First-principles data

[HSE06 (on a learned potential's structures, which DFT didn't relax again where its forces were small, with any size correction from that potential's own relaxations, and in HSE06's lattice)] orthorhombic NaSr₂AsO₄ [Pmn2₁], ion: Cu, by: interstitial, directions: 1 (remark: here with no correction for the supercell's size): HSE06-calculated migration energy Em of Cu_i along the easiest route = 0.99 eV
[HSE06 (on a learned potential's structures, which DFT didn't relax again where its forces were small, with any size correction from that potential's own relaxations, and in HSE06's lattice)] monoclinic Sn₂Nb₂O₇ [C2/m] (remark: here with no correction for the supercell's size): HSE06-calculated migration energy Em of Cu_i along the easiest route = 0.27 eV
[HSE06 (on a learned potential's structures, which DFT didn't relax again where its forces were small, with any size correction from that potential's own relaxations, and in HSE06's lattice)] triclinic Ni₁₁Fe₂O₁₄ [P1̄], ion: Cu, by: interstitial, directions: 1: HSE06-calculated migration energy Em of Cu_i along the easiest route = 4.83 eV
[HSE06 (on a learned potential's structures, which DFT didn't relax again where its forces were small, with any size correction from that potential's own relaxations, and in HSE06's lattice)] Mg2Sc2Sn2O9 [P-3c1], ion: Cu, by: interstitial, directions: 1: HSE06-calculated migration energy Em of Cu_i along the easiest route = 1.62 eV
[a search for hops corrected in HSE06 (with a learned potential, which alone relaxed some or all structures)] monoclinic PrFeGe₂O₇ [P2₁/c], ion: Cu, by: interstitial, directions: 1: HSE06-calculated migration energy Em of Cu_i along the easiest route = 0.77 eV
[HSE06 (on a learned potential's structures, which DFT didn't relax again where its forces were small, with any size correction from that potential's own relaxations, and in HSE06's lattice)] rhombohedral Zn₅Al₁₈O₃₂ [R3m], ion: Cu, by: interstitial, directions: 1 (remark: here with no correction for the supercell's size): HSE06-calculated migration energy Em of Cu_i along the easiest route = 5.39 eV
[a search for hops corrected in HSE06 (with a learned potential, which alone relaxed some or all structures)] monoclinic BeThSiO₅ [P2₁/c], ion: Cu, by: interstitial, directions: 1: HSE06-calculated migration energy Em of Cu_i along the easiest route = 3.32 eV
[HSE06 (on a learned potential's structures, which DFT didn't relax again where its forces were small, with any size correction from that potential's own relaxations, and in HSE06's lattice)] orthorhombic Ca₆HfO₈ [Fmmm]: HSE06-calculated migration energy Em of Cu_i along the easiest route = 4.85 eV
[HSE06 (on a learned potential's structures, which DFT didn't relax again where its forces were small, with any size correction from that potential's own relaxations, and in HSE06's lattice)] rhombohedral ZnZr(BO₃)₂ [R3̄], ion: Cu, by: interstitial, directions: 1: HSE06-calculated migration energy Em of Cu_i along the easiest route = 0.85 eV
[a search for hops corrected in HSE06 (with a learned potential, which alone relaxed some or all structures)] tetragonal Ca₅Mg₄V₆O₂₄ [I4₁22], ion: Cu, by: interstitial, directions: 1: HSE06-calculated migration energy Em of Cu_i along the easiest route = 3.12 eV
[HSE06 (on a learned potential's structures, which DFT didn't relax again where its forces were small, with any size correction from that potential's own relaxations, and in HSE06's lattice)] monoclinic Mg₆TiO₈ [C2/m]: HSE06-calculated migration energy Em of Cu_i along the easiest route = 0.31 eV
[HSE06 (on a learned potential's structures, which DFT didn't relax again where its forces were small, with any size correction from that potential's own relaxations, and in HSE06's lattice)] BiMg2GaO6 [R3], ion: Cu, by: interstitial, directions: 1: HSE06-calculated migration energy Em of Cu_i along the easiest route = 1.39 eV
[HSE06 (on a learned potential's structures, which DFT didn't relax again where its forces were small, with any size correction from that potential's own relaxations, and in HSE06's lattice)] Th3P4-type titanium(IV) nitride [I4̄3d], ion: Cu, by: interstitial, directions: 1 (remark: here with no correction for the supercell's size): HSE06-calculated migration energy Em of Cu_i along the easiest route = 0.89 eV
[a search for hops corrected in HSE06 (with a learned potential, which alone relaxed some or all structures)] cubic Ba₃SrO₄ [Pm3̄m]: HSE06-calculated migration energy Em of Cu_i along the easiest route = 0.7 eV
[a search for hops corrected in HSE06 (with a learned potential, which alone relaxed some or all structures)] monoclinic yttrium niobate, ion: Cu, by: interstitial, directions: 1: HSE06-calculated migration energy Em of Cu_i along the easiest route = 1.07 eV
[HSE06 (on a learned potential's structures, which DFT didn't relax again where its forces were small, with any size correction from that potential's own relaxations, and in HSE06's lattice)] cubic germanium nitride [I4̄3d], ion: Cu, by: interstitial, directions: 1: HSE06-calculated migration energy Em of Cu_i along the easiest route = 0.26 eV